DFT results

tetragonal rubidium calcium magnesium antimonide (Rb2CaMgSb2) (#115), -0.5% uniaxial strain along [001] by PBEsol+D3 (remark: doubtful) -> hole eff. mass (directional harmonic avg.) 0.835 m_0
Ga4BP5 (R3m), at 6 GPa by DFT-r2SCAN -> hole eff. mass (directional harmonic avg.) 0.243 m_0
tetragonal AlTlAgKS4 (#82) by DFT-r2SCAN -> hole eff. mass (directional harmonic avg.) 1.203 m_0
triclinic Al2ZnMg3P2N8 (#1) by DFT-PBEsol (remark: doubtful) -> hole eff. mass (directional harmonic avg.) 1.325 m_0
tetragonal lithium beryllium tin selenide (Li2BeSnSe4) (#82), at 1.5 GPa by rev-vdW-DF2 -> hole eff. mass (directional harmonic avg.) 0.523 m_0
monoclinic cesium mercury sulfide (Cs2Hg2S3) (#12) by DFT-PBEsol -> hole eff. mass (directional harmonic avg.) 0.468 m_0
rhombohedral Ga4AlPAs4 (#160) by r²SCAN-L -> hole eff. mass (directional harmonic avg.) 0.165 m_0
AuAlSnSe4 (C2), C2 order by DFT-r2SCAN -> hole eff. mass (directional harmonic avg.) 1.368 m_0, median of the optical transition energies 3.794 eV
orthorhombic barium titanium oxide (Ba3Ti2O7) (#44), -2% biaxial strain in the (010) plane by rSCAN (remark: doubtful) -> hole eff. mass (directional harmonic avg.) 1.382 m_0
monoclinic C18H8N4O2 (#12), at 4 GPa by DFT-r2SCAN -> hole eff. mass (directional harmonic avg.) 1.614 m_0
delafossite silver gallate (#166) by optB88-vdW -> hole eff. mass (directional harmonic avg.) 0.807 m_0
ZrPtS4 (P2/m), -1% biaxial strain in the (100) plane by r²SCAN+D3(BJ) -> hole eff. mass (directional harmonic avg.) 0.634 m_0, energy difference ΔE with respect to the unstrained lattice 2.049 meV atom⁻¹, half-trace of the in-plane stress tensor (compression negative) -1.554 GPa
trigonal Zr2TiSSe5 (#156) by SCAN+rVV10 (remark: doubtful: the gap is so narrow that the bands may be inverted) -> hole eff. mass (directional harmonic avg.) 0.187 m_0
orthorhombic calcium copper indium sulfide (CaCu3InS4) (#40) by AM05 -> hole eff. mass (directional harmonic avg.) 0.710 m_0
trigonal cadmium lead sulfide (Cd2PbS3) (#164), on the lattice of Mg2PbS3 by DFT-r2SCAN -> hole eff. mass (directional harmonic avg.) 0.489 m_0
tetragonal silver aluminum ditelluride (AgAlTe2) (#122), -3% biaxial strain in the (100) plane by DFT-PBEsol -> hole eff. mass (directional harmonic avg.) 0.238 m_0, energy difference ΔE with respect to the unstrained lattice 9.565 meV atom⁻¹, half-trace of the in-plane stress tensor (compression negative) -1.689 GPa
rhombohedral gallium aluminum arsenide (Ga5Al3As8) (#160), +1% uniaxial strain along [11-20] by EV93 -> hole eff. mass (directional harmonic avg.) 0.205 m_0
rhombohedral sodium cadmium chloride (NaCdCl3) (#148), on the lattice of NaCdBr3 by HLE17 (remark: doubtful) -> hole eff. mass (directional harmonic avg.) 4.240 m_0
monoclinic Zn4CdSe3Te2 (#8) by DFT (LDA) (remark: doubtful) -> hole eff. mass (directional harmonic avg.) 0.161 m_0
monoclinic Sr4Li4As3P (#6), at 2 GPa by PBEsol+D3(BJ) -> hole eff. mass (directional harmonic avg.) 0.299 m_0
Kr (Fm-3m), at 4 GPa by LDA+SOC -> hole eff. mass (directional harmonic avg.) 1.074 m_0
rhombohedral gallium aluminum arsenide (Ga4Al3As7) (#146) by SOGGA -> hole eff. mass (directional harmonic avg.) 0.153 m_0
BaGa2B2S7 (R32) by DFT-PBEsol (remark: doubtful) -> hole eff. mass (directional harmonic avg.) 4.036 m_0
hexagonal WSSe (#187) by rev-vdW-DF2 -> hole eff. mass (directional harmonic avg.) 0.770 m_0